{"formula": "C1 Ge1 N1 Ti3", "sg": "P3̄m1", "xc": "r2SCAN", "ε2 at 0.5 eV excluding the intraband (Drude) term": 60, "ε2 at 0.75 eV excluding the intraband (Drude) term": 60, "ε2 at 1 eV excluding the intraband (Drude) term": 47, "ε2 at 1.25 eV excluding the intraband (Drude) term": 38, "ε2 at 1.5 eV excluding the intraband (Drude) term": 31, "ε2 at 2 eV excluding the intraband (Drude) term": 19}
{"formula": "Ge1 Ru1 Y1", "sg": "Pnma", "xc": "r2SCAN", "ε2 at 3 eV excluding the intraband (Drude) term": 13, "ε2 at 5 eV excluding the intraband (Drude) term": 9.5}
{"formula": "Al3 Cu1 Hf2", "sg": "Cm", "xc": "r2SCAN", "ε2 at 3 eV excluding the intraband (Drude) term": 15, "ε2 at 5 eV excluding the intraband (Drude) term": 12}
{"formula": "B2 Ru1 W2", "sg": "P4/mnc", "xc": "r2SCAN", "ε2 at 3 eV excluding the intraband (Drude) term": 20, "ε2 at 5 eV excluding the intraband (Drude) term": 16}